Computed values

clean AlAs(110) surface, neutral Bi atom on As's site, lateral cell area of 1.36 nm² by RPBE//r2SCAN+rVV10 (remark: r2SCAN+rVV10 missed its lab check) → E(top layer) − E(layer 6) -0.92 eV, subsurface segregation energy from layer 6 to layer 2, negative if favored -0.14 eV, energy change on moving the atom from the sixth layer to the third layer -0.15 eV, fourth-layer segregation energy, referenced to the sixth layer, negative if favourable -0.02 eV
+3.0% biaxially strained clean GaAs(110), neutral P atom on As's site, lateral cell area of 1.44 nm² by ωB97M-V//r2SCAN+rVV10 (remark: r2SCAN+rVV10 missed its lab check) → E(top layer) − E(layer 6) 0.13 eV, subsurface segregation energy from layer 6 to layer 2, negative if favored -0.02 eV, energy change on moving the atom from the sixth layer to the third layer 0.02 eV, fourth-layer segregation energy, referenced to the sixth layer, negative if favourable 0.00 eV